Calculated properties

## lead chloroiodide (space group Pnma)
r2SCAN+rVV10 results
theoretical density: 6.79 g cm⁻³
E_hull (compound itself excluded from the hull): -6 meV per atom
atomization energy per atom: 3.06 eV per atom

## Ga3Os (space group P4_2/mnm)
r²SCAN results
theoretical density: 9.30 g cm⁻³
E_hull (compound itself excluded from the hull): -143 meV per atom
atomization energy per atom: 4.45 eV per atom

## bismuth(III) chloride (space group P-1)
r2SCAN+D4 results
theoretical density: 4.57 g cm⁻³
E_hull (compound itself excluded from the hull): 21 meV per atom
experimental value: BiCl3 (Pna21): density = 4.75 g/cm³ (given as specific gravity)

## SnCoNaO4 (space group P2_1/c)
r²SCAN results
theoretical density: 6.03 g cm⁻³
E_hull (compound itself excluded from the hull): 42 meV per atom
atomization energy per atom: 4.59 eV per atom

## Ir2CrMnO5F3 (space group P2_1/c)
r2SCAN+U results
theoretical density: 7.87 g cm⁻³
E_hull (compound itself excluded from the hull): 31 meV per atom
total density of states (TDOS) at E_F: 0.26 per eV per atom

## Cr2PdTe4 (space group Fd-3m)
r²SCAN results
theoretical density: 6.65 g cm⁻³
E_hull (compound itself excluded from the hull): 47 meV per atom
atomization energy per atom: 3.27 eV per atom
total density of states (TDOS) at E_F: 0.47 per eV per atom

## Cu2GdRb3S4 (space group R-3m)
r²SCAN results
theoretical density: 4.42 g cm⁻³
E_hull (compound itself excluded from the hull): 37 meV per atom
atomization energy per atom: 3.91 eV per atom

## AlSi (space group F-43m)
r²SCAN results
theoretical density: 1.96 g cm⁻³
atomization energy per atom: 3.68 eV per atom
total density of states (TDOS) at E_F: 0.66 per eV per atom

## LaLiS2 (space group Pna2_1)
r²SCAN results
theoretical density: 3.56 g cm⁻³
E_hull (compound itself excluded from the hull): 66 meV per atom
atomization energy per atom: 4.94 eV per atom

## V5O12 (space group Imm2)
r2SCAN+U results
theoretical density: 3.77 g cm⁻³
E_hull (compound itself excluded from the hull): 160 meV per atom

## MnNbBr6 (space group P312)
r2SCAN+U+rVV10 results
theoretical density: 4.47 g cm⁻³
E_hull (compound itself excluded from the hull): 38 meV per atom

## elpasolite GaKRb2F6
r²SCAN results
theoretical density: 3.85 g cm⁻³
E_hull (compound itself excluded from the hull): -22 meV per atom
atomization energy per atom: 4.11 eV per atom